DFT results

crystal; symmetry; system; theory; conductivity effective mass at an electron concentration of 10²⁰ cm⁻³ and 300 K [m₀]; maximum n-type power factor at 300 K (τ = 10 fs) [μW/(cm K²)]; best-axis power factor S²σ at optimal electron doping at 300 K for a relaxation time of 10 fs [μW/(cm K²)]; hole m*_cond at p = 10²⁰ cm⁻³ and 300 K [m₀]; power factor S²σ at optimal hole doping at 300 K for a relaxation time of 10 fs [μW/(cm K²)]; maximum p-type power factor along the best axis at 300 K (τ = 10 fs) [μW/(cm K²)]
NaNbTe2; P63/mmc; temperature: 300, doping: 20; r2SCAN with spin-orbit coupling; 0.59; 19.4; 27.4; 0.73; 10.3; 13.1